Simulation summary

[r²SCAN] Zr at the Σ5 symmetric tilt grain boundary on the (310) plane with [001] tilt axis in fcc Al, preferred segregation site, areal solute density 1/1.01 nm⁻² (remark: may depend on the cell's size): nearest Al neighbor distance of the Zr solute = 2.90 angstrom, atomic volume of the Zr solute (Voronoi) = 20.1 Å³
[r²SCAN] Zr replacing Al at the (101)[010] STGB in θ-CuAl₂, preferred segregation site, areal solute density 1/0.92 nm⁻² (remark: a lower structure of the clean boundary exists): nearest Al neighbor distance of the Zr solute = 2.81 angstrom, nearest Cu neighbor distance of the Zr solute = 2.84 angstrom, atomic volume of the Zr solute (Voronoi) = 18.3 Å³